Relaxed structures from a DFT study of H on N's site at the threading screw (c-type) dislocation in AlN (P63mc)

They can include metastable forms and reference structures, such as a clean host or a free molecule. Learned potentials proposed many of the starting structures, and made any amorphous part.

The defect in the dipole's cell (Al336HN335, charge -1, net moment 1 μB), relaxed in r2SCAN:
672
Lattice="17.0646 -18.8737 2.4891 20.2065 18.8737 -2.4891 0 0 9.9566" pbc="T T T"
N 26.639 11.692 -1.419
N 17.365 11.681 -1.31
N 15.803 14.362 -1.268
N 20.453 11.693 -1.195
N 23.548 11.697 -1.233
N 18.894 14.406 -1.074
Al 14.231 9.884 -1.013
N 21.996 14.405 -1.036
Al 26.666 9.887 -0.881
Al 15.806 7.218 -0.822
Al 25.118 7.191 -0.766
Al 17.349 9.886 -0.756
Al 15.778 12.558 -0.801
N 20.43 17.109 -0.774
Al 20.453 9.886 -0.65
Al 23.559 9.889 -0.694
Al 25.112 12.582 -0.673
Al 17.357 4.5 -0.562
Al 18.906 7.187 -0.65
Al 22.014 7.185 -0.632
Al 18.891 12.585 -0.605
Al 22.001 12.585 -0.565
Al 20.466 4.491 -0.481
Al 23.583 4.485 -0.549
Al 17.315 15.273 -0.476
Al 20.436 15.277 -0.369
N 34.349 1.815 -0.239
N 4.904 4.502 -0.101
Al 1.782 0.885 0.103
Al 4.884 0.883 0.099
N 7.974 4.608 0.101
Al 14.13 -0.92 0.196
Al 26.579 -0.938 0.226
Al 35.934 0.885 0.155
N 31.19 1.913 0.163
N 9.33 2.069 0.173
N 32.842 4.549 0.215
Al 7.931 0.928 0.255
Al 32.771 0.913 0.326
N 9.596 7.197 0.405
Al 15.777 -3.576 0.49
Al 25.093 -3.601 0.5
Al 6.445 3.594 0.487
N 11.157 9.882 0.548
N 11.068 -4.49 0.6
Al 29.54 -1.192 0.602
N 11.157 4.494 0.591
N 29.708 4.559 0.648
N 29.783 -4.532 0.685
Al 11.063 1.5 0.671
Al 12.671 -3.521 0.822
Al 7.975 6.344 0.811
N 12.71 7.196 0.764
Al 26.602 -6.357 0.887
Al 28.089 -3.769 0.921
Al 31.315 3.627 0.929
Al 9.444 3.766 0.886
N 28.18 7.222 0.86
N 14.26 9.893 0.889
N 12.876 1.956 1.039
N 26.627 9.893 1.019
N 7.974 -4.478 1.058
N 28.059 1.941 1.107
N 14.286 4.548 1.096
N 26.592 4.553 1.083
N 15.82 7.206 1.08
N 25.072 7.211 1.132
N 17.361 9.899 1.142
N 15.801 12.605 1.093
Al 11.132 -6.276 1.178
N 31.336 -1.851 1.189
N 9.555 -1.734 1.226
Al 11.118 6.298 1.17
N 23.536 9.905 1.207
N 25.084 12.603 1.229
Al 9.571 -8.98 1.313
Al 29.738 -6.301 1.285
N 17.354 4.47 1.338
Al 29.775 6.32 1.263
N 18.905 7.18 1.25
N 21.996 7.185 1.27
Al 12.673 8.992 1.324
N 20.449 9.895 1.25
N 18.901 12.607 1.294
N 21.991 12.606 1.335
N 4.893 -4.471 1.352
N 20.451 4.469 1.421
N 23.544 4.477 1.352
N 17.341 15.315 1.417
Al 9.562 -3.615 1.515
N 6.419 -1.771 1.534
Al 29.606 1.022 1.474
N 25.083 1.768 1.519
Al 28.184 3.703 1.525
Al 28.218 8.999 1.458
Al 14.218 11.687 1.491
N 20.439 15.306 1.529
Al 8.013 -6.295 1.551
N 15.78 1.746 1.573
Al 12.708 3.677 1.559
Al 14.24 6.34 1.577
Al 26.651 6.329 1.619
Al 15.787 9.003 1.629
Al 31.263 -3.603 1.663
N 3.335 -1.767 1.68
N 34.365 -1.752 1.675
N 18.893 1.764 1.657
N 22.002 1.764 1.654
Al 25.1 8.994 1.711
Al 26.648 11.66 1.664
Al 17.341 6.293 1.811
Al 23.559 6.29 1.841
Al 18.894 8.986 1.802
Al 22.001 8.987 1.831
Al 17.333 11.689 1.763
Al 23.548 11.687 1.845
Al 15.75 14.394 1.772
Al 6.46 -3.607 1.92
Al 15.782 3.604 1.911
Al 25.122 3.604 1.913
Al 20.452 6.287 1.903
Al 20.441 11.685 1.881
N 17.314 -0.931 1.983
N 20.438 -0.928 1.964
N 23.545 -0.936 1.983
N 1.78 0.925 2.004
N 4.888 0.931 2.005
Al 18.872 14.384 2.002
Al 21.99 14.381 2.04
Al 3.346 -3.599 2.086
N 14.105 -0.974 2.116
N 26.61 -0.94 2.096
N 7.937 0.943 2.12
Al 26.63 0.918 2.15
N 35.932 0.933 2.051
Al 18.897 3.596 2.064
Al 22.011 3.594 2.066
Al 7.871 -0.883 2.23
Al 10.665 -0.715 2.204
Al 14.149 0.946 2.183
N 32.774 0.949 2.217
N 18.856 -14.378 2.34
N 18.879 -3.612 2.25
N 21.992 -3.616 2.261
Al 4.879 -0.91 2.345
Al 32.713 -0.949 2.305
Al 17.332 0.909 2.327
Al 20.453 0.907 2.35
Al 23.566 0.908 2.322
Al 20.421 17.073 2.295
N 15.736 -14.372 2.436
N 20.431 -6.298 2.433
N 15.759 -3.615 2.385
N 25.104 -3.626 2.405
H 29.45 -1.371 2.401
Al 1.778 -0.909 2.391
Al 35.922 -0.907 2.398
N 10.968 1.001 2.432
N 6.464 3.619 2.393
N 17.31 -11.686 2.519
N 20.419 -11.683 2.488
N 18.872 -8.99 2.519
N 17.322 -6.297 2.488
N 23.545 -6.31 2.528
N 23.516 -11.656 2.608
N 15.768 -8.993 2.632
N 21.978 -8.984 2.552
N 14.203 -11.66 2.695
N 25.095 -9.011 2.735
N 14.212 -6.33 2.689
N 12.641 -3.674 2.728
Al 15.753 -1.765 2.723
Al 18.885 -1.781 2.653
Al 21.999 -1.782 2.66
Al 3.335 1.78 2.685
N 9.549 3.694 2.746
N 8.02 6.321 2.711
N 26.642 -6.35 2.786
N 28.171 -3.746 2.778
Al 25.094 -1.775 2.762
Al 6.423 1.784 2.782
Al 34.367 1.764 2.816
N 31.294 3.687 2.819
Al 17.303 -15.296 2.888
Al 20.408 -15.297 2.864
N 12.646 -8.975 2.885
Al 20.438 -4.477 2.902
Al 18.868 -12.599 3.038
N 11.084 -11.65 2.993
Al 17.336 -4.476 2.961
Al 23.541 -4.483 2.982
Al 28.112 -1.897 3.025
Al 4.896 4.482 2.974
Al 14.195 -15.291 3.057
Al 15.766 -12.594 3.14
Al 21.962 -12.591 3.085
Al 17.33 -9.897 3.146
Al 20.424 -9.889 3.108
Al 18.884 -7.183 3.067
Al 21.978 -7.179 3.093
N 11.085 -6.289 3.079
Al 9.488 1.849 3.053
N 11.159 6.272 3.071
Al 23.51 -9.878 3.224
N 9.534 -8.971 3.212
Al 15.793 -7.199 3.192
N 29.784 -6.279 3.188
Al 14.248 -4.53 3.174
Al 7.971 4.519 3.232
N 29.74 6.324 3.163
N 12.711 8.965 3.224
Al 14.23 -9.88 3.327
Al 25.067 -7.21 3.275
Al 26.6 -4.54 3.269
Al 12.731 -1.951 3.312
N 29.66 1.115 3.349
Al 31.309 1.892 3.315
Al 32.882 4.528 3.277
Al 12.673 -12.562 3.386
N 9.42 -3.717 3.384
N 28.13 3.705 3.41
N 28.191 9.003 3.358
N 14.269 11.665 3.388
Al 26.633 -9.883 3.477
Al 12.681 -7.189 3.476
N 7.952 -6.319 3.451
N 12.677 3.524 3.457
N 14.254 6.269 3.471
N 26.62 6.323 3.521
Al 9.564 7.188 3.475
N 15.812 8.971 3.527
Al 11.123 -9.876 3.62
Al 28.188 -7.189 3.588
N 31.298 -3.474 3.583
N 25.083 8.996 3.611
Al 11.125 9.884 3.628
N 26.632 11.679 3.565
Al 11.101 -4.502 3.667
Al 11.075 4.493 3.688
Al 29.768 4.526 3.73
N 17.355 6.265 3.71
N 23.542 6.276 3.743
N 18.91 8.97 3.702
N 21.999 8.982 3.732
N 17.373 11.669 3.658
N 23.546 11.701 3.746
N 15.849 14.358 3.657
Al 9.566 -7.196 3.835
Al 29.704 -4.48 3.782
N 6.42 -3.572 3.83
N 10.962 -1.373 3.799
N 15.796 3.561 3.802
N 25.089 3.574 3.82
N 20.452 6.269 3.803
N 20.456 11.689 3.782
Al 12.665 7.186 3.853
Al 28.218 7.207 3.935
N 18.91 14.394 3.903
N 22.004 14.405 3.942
N 3.329 -3.569 3.985
N 26.602 0.865 4.017
N 18.898 3.57 3.962
N 21.997 3.568 3.966
Al 14.228 9.878 3.969
N 7.893 -0.867 4.077
N 14.143 0.867 4.098
Al 28.121 1.926 4.051
Al 26.66 9.881 4.102
Al 7.962 -4.588 4.174
Al 9.282 -2.049 4.21
N 4.867 -0.877 4.245
N 32.759 -0.855 4.229
N 17.325 0.876 4.22
N 20.447 0.878 4.249
N 23.552 0.873 4.222
Al 14.208 4.486 4.15
Al 26.648 4.549 4.193
Al 15.783 7.186 4.156
Al 25.102 7.206 4.217
Al 17.345 9.874 4.218
Al 15.797 12.555 4.158
N 20.462 17.107 4.198
N 1.775 -0.877 4.29
N 35.931 -0.869 4.292
Al 12.489 1.771 4.262
Al 18.895 7.181 4.326
Al 22.005 7.187 4.347
Al 20.45 9.882 4.327
Al 23.554 9.893 4.286
Al 25.113 12.585 4.306
Al 4.891 -4.499 4.43
Al 17.329 4.489 4.413
Al 23.566 4.49 4.429
Al 18.896 12.575 4.372
Al 22.002 12.585 4.413
Al 20.452 4.49 4.497
Al 17.344 15.26 4.498
N 15.818 -1.821 4.619
N 18.909 -1.811 4.552
N 22.027 -1.813 4.561
Al 31.194 -1.791 4.603
N 3.359 1.806 4.586
Al 15.727 1.802 4.595
Al 25.14 1.795 4.623
Al 20.45 15.275 4.604
Al 6.42 -1.807 4.67
N 25.167 -1.82 4.664
Al 34.344 -1.795 4.702
N 6.502 1.806 4.683
Al 18.886 1.803 4.726
Al 22.014 1.8 4.731
N 34.393 1.821 4.721
N 17.302 -15.263 4.788
N 20.415 -15.264 4.765
N 20.452 -4.499 4.804
Al 3.33 -1.805 4.764
N 18.87 -12.58 4.939
N 17.34 -4.505 4.861
N 23.575 -4.508 4.886
N 28.347 -1.916 4.872
N 9.684 1.852 4.91
N 4.926 4.492 4.877
N 14.186 -15.259 4.954
N 15.756 -12.575 5.041
N 21.979 -12.575 4.986
N 17.327 -9.896 5.046
N 20.433 -9.887 5.01
N 18.887 -7.195 4.968
N 21.997 -7.192 4.994
Al 20.469 -0.886 5.04
N 23.539 -9.884 5.123
N 15.791 -7.222 5.091
N 14.273 -4.606 5.07
N 12.919 -2.066 5.144
Al 17.366 -0.882 5.055
Al 23.593 -0.884 5.063
Al 26.797 -0.942 5.142
Al 1.795 0.885 5.081
Al 4.917 0.881 5.088
Al 35.953 0.886 5.131
N 8.05 4.508 5.122
Al 17.288 -17.094 5.196
N 14.21 -9.872 5.226
N 25.108 -7.217 5.172
N 26.688 -4.543 5.161
Al 14.319 -0.925 5.222
Al 8.114 0.922 5.185
N 31.407 2.024 5.172
N 32.876 4.587 5.176
N 12.652 -12.537 5.281
Al 18.903 -3.577 5.329
Al 22.01 -3.58 5.338
Al 32.863 0.926 5.313
Al 18.861 -14.397 5.418
N 26.668 -9.897 5.376
N 12.651 -7.193 5.379
N 9.608 7.183 5.373
Al 15.757 -14.397 5.513
N 11.093 -9.871 5.52
N 28.24 -7.212 5.486
Al 20.441 -6.277 5.511
Al 15.803 -3.592 5.452
Al 25.117 -3.585 5.493
Al 6.468 3.577 5.481
N 11.157 9.867 5.527
Al 17.325 -11.698 5.596
Al 20.42 -11.69 5.566
Al 18.883 -8.986 5.596
Al 21.976 -8.978 5.632
Al 17.346 -6.284 5.563
Al 23.543 -6.282 5.609
N 11.091 -4.489 5.566
Al 11.188 -1.494 5.648
N 11.178 4.492 5.581
N 29.735 4.543 5.631
Al 23.508 -11.676 5.695
Al 15.796 -8.999 5.713
N 9.538 -7.186 5.736
N 29.835 -4.513 5.677
N 12.707 7.18 5.75
Al 14.23 -11.672 5.772
Al 25.08 -8.996 5.814
Al 14.272 -6.341 5.783
Al 29.816 1.237 5.769
Al 9.575 3.525 5.806
Al 8.014 6.288 5.782
N 28.185 7.222 5.835
Al 26.641 -6.306 5.859
Al 12.805 -3.762 5.857
Al 28.208 -3.552 5.85
N 28.097 1.902 5.915
Al 31.383 3.712 5.937
N 14.263 9.871 5.867
Al 12.679 -8.985 5.963
N 9.374 -1.951 6.021
N 14.275 4.481 6.033
N 26.641 9.909 6.001
Al 11.124 -11.668 6.076
Al 11.13 -6.292 6.143
N 7.963 -4.542 6.078
N 26.628 4.529 6.092
N 15.816 7.181 6.052
N 25.086 7.206 6.116
N 17.374 9.866 6.118
N 15.852 12.526 6.06
N 12.695 1.739 6.196
Al 11.114 6.277 6.16
Al 29.775 6.315 6.238
N 18.911 7.171 6.228
N 22.004 7.18 6.249
N 20.458 9.888 6.229
N 23.545 9.904 6.186
N 25.099 12.612 6.205
Al 9.573 -8.983 6.29
Al 29.74 -6.288 6.272
N 4.894 -4.465 6.33
N 17.356 4.471 6.316
N 23.56 4.465 6.332
Al 12.675 8.979 6.302
N 18.917 12.59 6.274
N 22.004 12.604 6.313
N 31.475 -1.82 6.444
N 20.46 4.467 6.399
Al 28.225 9.002 6.436
N 17.377 15.288 6.407
Al 9.541 -3.672 6.538
N 25.148 1.734 6.53
N 15.829 1.773 6.499
Al 12.686 3.619 6.49
Al 28.219 3.627 6.503
Al 14.235 6.296 6.531
Al 14.235 11.664 6.458
N 20.462 15.302 6.505
Al 8.008 -6.334 6.553
N 34.469 -1.775 6.604
N 6.47 -1.743 6.566
N 18.913 1.766 6.628
N 22.024 1.76 6.634
Al 26.668 6.317 6.604
Al 15.79 8.982 6.601
Al 26.672 11.69 6.642
Al 31.342 -3.67 6.668
N 3.357 -1.763 6.665
Al 25.113 8.997 6.69
Al 17.361 11.646 6.745
Al 17.344 6.29 6.789
Al 23.569 6.284 6.819
Al 18.905 8.973 6.782
Al 22.01 8.983 6.809
Al 23.563 11.689 6.822
Al 15.844 14.267 6.787
Al 6.468 -3.601 6.9
N 20.466 -0.929 6.942
Al 15.789 3.608 6.888
Al 25.141 3.585 6.896
Al 20.459 6.283 6.881
Al 20.457 11.678 6.86
N 17.36 -0.931 6.96
N 23.591 -0.943 6.959
N 1.801 0.926 6.983
N 4.929 0.932 6.983
N 35.956 0.931 7.036
Al 18.905 3.597 7.038
Al 22.022 3.59 7.045
Al 18.906 14.369 6.981
Al 22.01 14.379 7.019
N 17.299 -17.064 7.097
Al 3.354 -3.596 7.067
N 26.798 -1.032 7.061
N 14.313 -0.939 7.087
Al 26.756 0.886 7.124
N 8.139 0.977 7.106
N 18.894 -3.613 7.23
N 22.007 -3.62 7.238
Al 8.103 -0.943 7.172
Al 30.239 -0.671 7.215
Al 11.579 0.726 7.176
Al 14.375 0.887 7.197
N 32.859 0.937 7.193
N 18.867 -14.379 7.319
Al 4.92 -0.908 7.327
Al 32.995 -0.912 7.325
Al 17.371 0.91 7.301
Al 20.472 0.906 7.327
Al 23.595 0.901 7.299
Al 20.458 17.067 7.282
N 15.75 -14.367 7.414
N 20.439 -6.301 7.412
N 15.783 -3.618 7.357
N 25.121 -3.639 7.389
N 11.284 -0.99 7.404
Al 1.804 -0.908 7.37
Al 35.984 -0.911 7.38
N 6.484 3.615 7.377
N 17.317 -11.685 7.497
N 20.429 -11.688 7.468
N 18.878 -8.993 7.498
N 21.986 -8.994 7.532
N 17.331 -6.301 7.464
N 23.551 -6.313 7.509
N 23.54 -11.687 7.592
N 15.773 -8.989 7.613
Al 18.913 -1.781 7.635
Al 22.024 -1.785 7.634
N 14.214 -11.647 7.671
N 25.1 -9.02 7.71
N 26.655 -6.368 7.747
N 14.228 -6.318 7.683
N 12.699 -3.689 7.716
N 28.22 -3.747 7.742
Al 15.826 -1.783 7.744
Al 25.152 -1.783 7.708
N 29.786 1.052 7.709
Al 3.359 1.78 7.66
Al 6.492 1.767 7.717
N 9.604 3.677 7.712
N 8.032 6.329 7.674
Al 20.422 -15.299 7.842
Al 34.402 1.782 7.817
N 31.322 3.69 7.816
Al 17.313 -15.295 7.866
N 12.648 -8.97 7.863
Al 17.35 -4.482 7.936
Al 20.449 -4.48 7.881
Al 14.211 -15.282 8.025
Al 18.874 -12.6 8.017
N 11.089 -11.646 7.976
Al 18.89 -7.186 8.046
N 11.089 -6.266 8.045
Al 23.549 -4.486 7.967
Al 12.762 -1.844 8.021
Al 4.907 4.474 7.955
Al 15.772 -12.589 8.117
Al 21.973 -12.601 8.066
Al 17.335 -9.896 8.126
Al 20.428 -9.894 8.087
Al 21.984 -7.186 8.072
N 11.162 6.292 8.062
N 29.737 6.307 8.136
Al 23.521 -9.897 8.2
N 9.538 -8.957 8.191
Al 15.802 -7.196 8.179
Al 25.074 -7.218 8.246
N 29.784 -6.32 8.171
Al 26.623 -4.562 8.21
Al 14.277 -4.515 8.201
Al 31.303 1.875 8.223
Al 7.997 4.531 8.161
N 12.714 8.975 8.202
Al 14.235 -9.871 8.307
Al 28.167 -2.013 8.286
Al 9.514 1.954 8.297
Al 32.898 4.529 8.279
N 28.193 8.997 8.335
Al 12.69 -12.541 8.366
Al 12.684 -7.181 8.45
N 7.994 -6.263 8.448
N 9.572 -3.517 8.437
N 28.195 3.544 8.407
N 12.826 3.722 8.36
N 14.294 6.324 8.432
N 14.267 11.666 8.359
Al 26.634 -9.899 8.453
N 31.457 -3.776 8.52
N 26.645 6.286 8.5
Al 9.565 7.189 8.459
N 15.822 8.99 8.502
Al 11.124 -9.87 8.601
Al 28.187 -7.208 8.571
Al 11.145 4.505 8.647
N 25.093 8.988 8.587
Al 11.122 9.877 8.606
Al 11.174 -4.487 8.663
N 29.89 -1.503 8.713
Al 29.776 4.508 8.711
N 17.367 6.275 8.691
N 23.552 6.269 8.719
N 18.913 8.976 8.683
N 22.003 8.981 8.71
Al 9.583 -7.18 8.826
Al 29.762 -4.524 8.754
N 6.452 -3.558 8.791
N 11.284 1.379 8.775
N 15.826 3.575 8.798
N 25.105 3.554 8.791
N 20.46 6.271 8.781
Al 12.681 7.2 8.819
N 18.916 3.571 8.938
N 22.01 3.568 8.944
Al 28.224 7.2 8.918
N 3.352 -3.569 8.966
N 26.697 0.811 9.029
N 14.35 0.87 9.044
Al 8.042 -4.482 9.132
N 8.108 -0.864 9.088
Al 14.287 4.591 9.148
Al 9.766 -1.767 9.249
N 4.924 -0.875 9.22
N 32.938 -0.885 9.178
N 17.377 0.877 9.2
N 20.465 0.877 9.226
N 23.571 0.868 9.193
Al 28.348 1.742 9.156
Al 12.964 2.053 9.183
Al 26.688 4.489 9.151
Al 31.516 -2.063 9.308
N 1.805 -0.879 9.269
N 35.98 -0.878 9.281
Al 4.924 -4.489 9.406
N 18.877 -1.81 9.535
N 21.988 -1.818 9.533
Al 6.525 -1.8 9.587
N 15.739 -1.806 9.646
N 25.066 -1.841 9.602
N 3.336 1.809 9.559
N 6.429 1.823 9.613
Al 15.827 1.808 9.633
Al 25.179 1.786 9.576
N 20.426 -15.264 9.741
Al 3.369 -1.804 9.735
Al 34.426 -1.814 9.735
Al 18.918 1.805 9.712
Al 22.032 1.8 9.708
N 17.31 -15.261 9.766
N 17.314 -4.497 9.84
N 20.434 -4.501 9.782
N 14.197 -15.253 9.927
N 18.87 -12.579 9.917
N 18.875 -7.192 9.947
N 23.547 -4.519 9.866
N 12.558 -1.851 9.878
N 15.757 -12.57 10.018
N 21.981 -12.582 9.966
N 17.319 -9.887 10.026
N 20.428 -9.888 9.988
N 21.985 -7.197 9.971
Al 17.326 -0.88 10.044
Al 20.443 -0.886 10.019
Al 23.538 -0.888 10.034
N 23.531 -9.892 10.098
N 15.766 -7.193 10.076
N 25.083 -7.246 10.145
N 26.61 -4.642 10.104
N 14.193 -4.508 10.092
N 27.933 -2.119 10.114
Al 17.307 -17.091 10.176
N 14.206 -9.867 10.205
N 12.656 -12.539 10.264
N 12.637 -7.184 10.348
Al 18.885 -3.577 10.307
Al 21.991 -3.582 10.317
Al 18.868 -14.397 10.396
N 26.664 -9.9 10.355
Al 15.764 -14.391 10.49
Al 20.421 -11.692 10.544
N 11.09 -9.871 10.498
N 28.223 -7.224 10.474
Al 17.333 -6.276 10.545
Al 20.432 -6.277 10.489
Al 17.324 -11.692 10.575
Al 18.878 -8.984 10.575
Al 21.972 -8.982 10.608
Al 23.531 -6.291 10.583
Al 23.511 -11.681 10.665
Al 15.785 -8.982 10.692
N 9.54 -7.179 10.723
Al 14.232 -11.668 10.753
Al 25.068 -9.011 10.791
Al 14.231 -6.288 10.754
Al 12.675 -8.976 10.941
Al 11.12 -11.672 11.051
N 17.284 -17.064 12.076
